Crystal	Symmetry	Functional	Result
Sc₄Au₃LaO₁₂	Im3̄, No. 204	r²SCAN	shear modulus 91.1 GPa; Young's modulus 235 GPa; Poisson ratio 0.29; density 7.58 g/cm³; hydrostatic bulk modulus 189 GPa; universal anisotropy index 0.00
SrHg2In2	I4/mmm	r²SCAN	quadrupole coupling size (In) 120 MHz; highest NQR line (In) 20.0 MHz
TbCo3B2	P6/mmm	r²SCAN	largest spin moment within a sphere without 4f moments 0.62 μB
KP₇	Pbcm, No. 57	r2SCAN+rVV10	mean Bader basin volume (K) 22.5 Å³; mean Bader basin volume (P) 23.9 Å³
Na10Co4O9	P-1	r2SCAN+U	electron mass (at 29° from [11−1]) 0.61 m_e; electron mass (at 17° from [1−10]) 0.66 m_e; electron mass (at 10° from [011]) 0.71 m_e
UTl₄Se₄	C2/m, No. 12	r2SCAN+rVV10	volume 30.4 Å³ per atom
InMg₃Sr₂	R3̄m, No. 166	r²SCAN	reflectance (450 nm) 50 %; reflectance (550 nm) 69 %; reflectance (633 nm) 71 %; reflectance (650 nm) 70 %
Ti₂CBi	Pmmn, No. 59	r2SCAN+rVV10	states at the Fermi level per eV per atom of its element (Ti 3d) 0.54; states at the Fermi level per eV per atom of its element (C 2p) 0.047; states at the Fermi level per eV per atom of its element (Bi 6s) 0.026; states at the Fermi level per eV per atom of its element (Bi 6p) 0.23
Sn₅Y₈P	I4̄, No. 82	r²SCAN	states at the Fermi level 0.62 per eV per atom
Os₄Y₃Si₁₂	Cmce, No. 64	r²SCAN	mean Bader charge (Y) 1.76 e; mean Bader charge (Os) -1.57 e; mean Bader charge (Si) 0.08 e
Ag₂Pd₁₅Ca₂	R3̄m, No. 166	r²SCAN	electrons per atom (filled shells, Pd 4d) 9.4; band centre from the Fermi level (filled shells, Pd 4d) -2.49 eV; electrons per atom (filled shells, Ag 4d) 9.9; band centre from the Fermi level (filled shells, Ag 4d) -4.24 eV
Pt₁₀LaSr	Pmmm, No. 47	r²SCAN	states at the Fermi level 0.64 per eV per atom
Sn₂La₅Ge₂	Cmce, No. 64	r²SCAN	volume 31.4 Å³ per atom
InPtIrMg	F4̄3m, No. 216	r²SCAN	electrons per atom (filled shells, Ir 5d) 8.4; band centre from the Fermi level (filled shells, Ir 5d) -2.61 eV; electrons per atom (filled shells, Pt 5d) 9.2; band centre from the Fermi level (filled shells, Pt 5d) -3.75 eV; electrons per atom (filled shells, In 5s) 1.2; band centre from the Fermi level (filled shells, In 5s) -7.22 eV
Rb2Si2S5	C2/c	r2SCAN+rVV10	elastic constant (C11) 32.1 GPa; elastic constant (C12) 12.6 GPa; elastic constant (C13) 13.2 GPa; elastic constant (C22) 30.5 GPa; elastic constant (C23) 12.3 GPa; elastic constant (C33) 30.4 GPa
Sn₄SbAsSe₂	P2/m, No. 10	r2SCAN+rVV10	band centre from the Fermi level (filled shells, Sb 5p) -3.10 eV; electrons per atom (filled shells, As 4s) 1.7; band centre from the Fermi level (filled shells, As 4s) -10.74 eV; electrons per atom (filled shells, As 4p) 3.7; band centre from the Fermi level (filled shells, As 4p) -2.99 eV; electrons per atom (filled shells, Se 4p) 4.4